DFT results

(210)-oriented B1 Co2 Ni1 surface (Pnma)
functional: DFT (r2SCAN)
workfunction: 4.60 eV

N2 Sn1 Sr1 (R-3m), carriers: electrons
functional: full matrix elements in PBEsol, on HSE06's bands
electron mobility μe (full matrix elements): 930 cm²/(V s)

wurtzite aluminium nitride (P63mc)
functional: DFT (r2SCAN)
high-frequency relative permittivity: 4.20
frequency of the lowest-lying optic mode at the zone centre: 250 cm-1
ω_max(Γ) with LO–TO splitting: 924 cm-1
mean polar phonon frequency: 653 cm-1
experimental value: electronic permittivity = 4.6

(110)-oriented Ge1 In8 O8 surface (Fm-3m)
functional: DFT-PBEsol
workfunction: 4.51 eV

Ba3 Ca12 Nb16 O48 Rb1 (Fm-3), wavelength: 633, thickness: 10
functional: DFT (r2SCAN)
red–green coordinate a*: 70
colour coordinate b*: 25
C*: 74
solar absorption efficiency of a flat surface: 41 %
T_vis (daylight, 10 nm thick film): 98 %
energy width of the hyperbolic regime: 0.00 eV

As4 Ru1 (C2/c)
functional: r2SCAN+rVV10
E_form: -0.23 eV per atom

As1 Bi4 Mg5 Se15 Y15 (Pmm2)
functional: r2SCAN+rVV10
polarization contrast in reflectance at 555 nm: 1 points

TlBi2SbTe2I6 (C2), (111) surface
functional: r2SCAN+rVV10
surface formation energy: 0.18 J m⁻²